CaWO₄ (101) surface in I4₁/a, CaO-terminated, with O beneath, from the bulk band edges / r2SCAN meta-GGA / electron affinity χ: 1.83 eV
BaAl₄S₇ (100) surface in Pmn2₁, AlS₂-terminated, with Al₂S₂ beneath, from the bulk band edges / r2SCAN meta-GGA / electron affinity χ: 2.95 eV
AgMg2GaS4 in I-42m, (110) surface, ending in S over 2 Mg, from the bulk band edges / HSE06 hybrid DFT / electron affinity χ: 3.48 eV
Cu₂Ga₂TeSe₃ (11-1) surface in C2, GaSe₂-terminated, with Cu beneath, from the bulk band edges / r2SCAN meta-GGA / electron affinity χ: 4.48 eV
Cu₂MoO₅ (10-1) surface in C2/m, O-terminated, with O beneath, from the bulk band edges / HSE06 hybrid DFT / electron affinity χ: 4.84 eV
Be₂GeSiAs₄ (110) surface in I-4, BeGeAs₂-terminated, with As beneath, from the bulk band edges / HSE06 hybrid DFT / electron affinity χ: 4.17 eV
wurtz-kesterite Ag₂ZnSiS₄ (011) surface, terminated by half a layer of Ag, with Ag and S beneath, from the bulk band edges / HSE06 hybrid DFT / electron affinity χ: 3.36 eV
HfGe₂F₈ (100) surface in C2/m, Ge-terminated, with 3 F beneath, from the bulk band edges / HSE06 hybrid DFT / electron affinity χ: 2.03 eV
Fe₃Al₂Si₃ (010) surface in P-1, Si-terminated, with Al beneath, from the bulk band edges / HSE06 hybrid DFT / electron affinity χ: 3.61 eV
Sr₃Al₂As₄ (110) surface in C2/c, AlAs-terminated, with Sr beneath, from the bulk band edges / r²SCAN+rVV10 / electron affinity χ: 2.31 eV
VP₂O₇ (100) surface in Fdd2, O-terminated, with P beneath, from the bulk band edges / r²SCAN+U / electron affinity χ: 5.61 eV
CaFe₃O₅ (001) surface in Cmcm, terminated by half a layer of Fe, with O beneath, from the bulk band edges / r²SCAN+U / electron affinity χ: 3.21 eV
rutile MgF₂ (101) surface in P4₂/mnm, F-terminated, with Mg beneath, from the bulk band edges / HSE06 hybrid DFT / electron affinity χ: 1.07 eV
tetragonal AgGaS₂ (110) surface, S-terminated, with AgGa beneath, from the bulk band edges / HSE06 hybrid DFT / electron affinity χ: 4.28 eV
FePtSbO₆ (0001) surface in P-31c, terminated by half a layer of Fe, with 3 O beneath, from the bulk band edges / HSE06 hybrid DFT / electron affinity χ: 6.52 eV
CsZn2HP2O8 in Cmce, (111) surface, ending in half a plane of Cs over 2 O, from the bulk band edges / HSE06 hybrid DFT / electron affinity χ: 1.39 eV
Li₂Sn(OH)₆ (001) surface in P2₁/c, H-terminated, with O beneath, from the bulk band edges / r2SCAN meta-GGA / electron affinity χ: 1.87 eV
Sr₃Cu₂O₅ (110) surface in Immm, Sr₃Cu₂O₃-terminated, with 2 O beneath, from the bulk band edges / HSE06 hybrid DFT / electron affinity χ: 1.68 eV
CuCdF₄ (101) surface in I4/mcm, F-terminated, with Cd beneath, from the bulk band edges / r2SCAN meta-GGA / electron affinity χ: 4.76 eV
SnB₂S₄ (110) surface in P2₁/c, SnB-terminated, with SnS beneath, from the bulk band edges / r2SCAN meta-GGA / electron affinity χ: 3.40 eV
Li8PtO6 in R-3, (0001) surface, ending in 3 Li over 3 O, from the bulk band edges / r2SCAN meta-GGA / electron affinity χ: 0.57 eV
MgSn₂F₆ (011) surface in P2₁/c, F-terminated, with Sn beneath, from the bulk band edges / HSE06 hybrid DFT / electron affinity χ: 2.54 eV
NaCaAsO₄ (110) surface in Pnma, terminated by 2 O, with AsO beneath, from the bulk band edges / r2SCAN meta-GGA / electron affinity χ: 3.00 eV
Sr₂NBr (0001) surface in R-3m, terminated by half a layer of Br, with Sr beneath, from the bulk band edges / HSE06 hybrid DFT / electron affinity χ: 2.86 eV